formula; symmetry; system; theory; e²qQ/h for ²⁵Mg [MHz]; N↑ − N↓ in the atom's Voronoi cell [electrons]
MgO; Fm-3m; Au on Mg's site, charge +1, spin 1, about Oh symmetry, nucleus: Mg with 6 O at 2.07 to 2.14 Å, 3.02 Å from the atom with the most spin, mean of 12 alike; PBEsol on HSE06 geometries; 1.60; -0.002